DFT results

compound & symmetry & system & method & result \\
\hline
cubic ordered In$_{0.75}$Ga$_{0.25}$P & P$\bar{4}$3m & -3% biaxial (001) strain at constant perpendicular cell length & GGA-PBEsol & mean distance to the nearest neighbour 2.393 Å; shortest distance from P to its first shell of neighbours 2.336 Å; longest distance from P to its first shell of neighbours 2.488 Å \\
PdTaNbS6 & - & sheet, +1% biaxial strain in its plane & GGA-PBEsol & mean distance to the nearest neighbour 2.398 Å; height between the outermost atoms 3.621 Å; shortest distance from Nb to its first shell of neighbours 2.468 Å; longest distance from Nb to its first shell of neighbours 2.598 Å \\